Simulation summary

When the N_O defect in amorphous InGaZnO4 with a low mass density of 4.75 g cm⁻³ (O site, original bond lengths 1.80 Å (Ga), 1.91 Å (Zn), 2.10 Å (Zn)) is calculated with HSE06 (relaxed in HSE06) (remark: a learned potential made the glass; not checked against measurements, and a related check on crystals missed; one site in one model), the transition level ε(+/0) measured down from the CBM is 1.45 eV, the transition level ε(0/-) measured down from the CBM is 0.56 eV, the transition level ε(+/-) measured from the VBM is 1.71 eV, the transition level ε(+/0) measured from the VBM is 1.27 eV and the transition level ε(0/-) measured from the VBM is 2.16 eV.